First-principles data

r²SCAN+rVV10 gives the reaction O-H* + Mo(MeCp)(CO)2(NO) → O-Mo(CO)2(NO)* + MeCpH (Mo(MeCp)(CO)2(NO) = dicarbonyl(methylcyclopentadienyl)(nitrosyl)molybdenum) on methylated a-SiO₂ (SiOCH model) with 2.8 Si-CH₃ and 1.4 OH per nm² (1.45 nm² surface unit cell) (remark: one patch of a glass that a learned potential made; the slab may have a lower form) a dTS(H–C) of the bond formed in the reaction of 1.36 Å, a dTS(Mo–O) of the bond formed in the reaction of 2.17 Å, a dTS(O–H) of the bond cleaved in the reaction of 1.24 Å, a Mo-C interatomic distance at the TS geometry (min. of 5 bonds broken in the reaction) of 2.47 Å, a longest of the 5 scissile Mo–C bond lengths in the TS geometry of 3.19 Å and a lower bound on the magnitude of the imaginary vibrational frequency at the transition state of 999 cm^-1.